Simulation summary

## CsRb$_{2}$KH$_{4}$ (No. 123)
PET-OMAD-S (machine-learned potential) results
Debye characteristic temperature from elastic data: 196.2 K

## PtPd$_{2}$Cd (No. 123)
DFT (LDA) results
Debye characteristic temperature from elastic data: 257.5 K

## CaAg$_{2}$Se$_{2}$ (No. 164)
DFT-r2SCAN results
Debye characteristic temperature from elastic data: 236.7 K

## Mg$_{2}$NiAg (No. 123)
DFT-PBEsol results
Debye characteristic temperature from elastic data: 317.0 K

## PbHg$_{2}$MgTe$_{2}$S$_{2}$ (No. 5)
PET-MAD-S 1.6 (machine-learned potential) results
Debye characteristic temperature from elastic data: 130.9 K

## RuCu$_{3}$ (No. 139)
DFT-PBEsol results
Debye characteristic temperature from elastic data: 384.1 K

## TlCdAsCl$_{6}$ (No. 149)
DFT-PBEsol results
Debye characteristic temperature from elastic data: 145.2 K

## CuZnGe (No. 216)
DFT-PBEsol results
Debye characteristic temperature from elastic data: 274.4 K

## TaNb$_{2}$Ti$_{2}$Mo (No. 65)
DFT-PBEsol results
Debye characteristic temperature from elastic data: 290.6 K

## CdHgZn$_{2}$Se$_{4}$ (No. 8)
PET-OMat-S (machine-learned potential) results
Debye characteristic temperature from elastic data: 203.4 K

## Ba$_{4}$CaSe$_{5}$ (No. 166)
DFT-PBEsol results
Debye characteristic temperature from elastic data: 225.8 K

## KAgCdSeS (No. 2)
PET-MAD-S 1.6+D3(BJ) (machine-learned potential) results
Debye characteristic temperature from elastic data: 149.9 K

## ZrPdSi2 (R-3m)
DFT-HSE06 results
Debye characteristic temperature from elastic data: 389.1 K

## lithium aluminum selenide (No. 164)
DFT-PBEsol results
Debye characteristic temperature from elastic data: 348.9 K

## Mg$_{3}$BeSTe$_{3}$ (No. 160)
DFT-PBEsol results
Debye characteristic temperature from elastic data: 235.4 K

## Ni$_{2}$CuAl (No. 119)
DFT-PBEsol results
Debye characteristic temperature from elastic data: 458.4 K